Simulation summary

Formula & Symmetry & Method & Volume [Å³ per atom] \\
\hline
ordered As$_2$Te$_{0.5}$S$_{2.5}$ & Cm & HSE06+D3 & 23 \\
Fe$_3$Pd$_3$PtNi$_2$ & Cm & PBEsol & 13 \\